When Pd4Cu5 (I4/mmm) is calculated with SOGGA, the mean atomic volume is 13 Å³ per atom.